PET-OMAD-S (machine-learned potential) run on copper cadmium tin selenide (Aem2) finished: incompressibility = 57 GPa
r2SCAN meta-GGA run on Sc2Rh4ZnIn (R-3m) finished: incompressibility = 166 GPa
PET-OMat-S (machine-learned potential) run on Zr4TiMoN6 (Amm2) finished: incompressibility = 241 GPa
SevenNet-l3i5 (machine-learned potential) run on Cs4RbAgO2Se (P4/mmm) finished: incompressibility = 20 GPa
r2SCAN meta-GGA run on FeCoSi (P63/mmc) (remark: doubtful) finished: incompressibility = 204 GPa
HSE06 hybrid DFT run on LaIr2In2 (I4/mmm) finished: incompressibility = 111 GPa
rVV10 run on In2Te2ClBr (Cm) finished: incompressibility = 17 GPa
BEEF-vdW run on Rb2NaCoH6 (P-3m1) finished: incompressibility = 14 GPa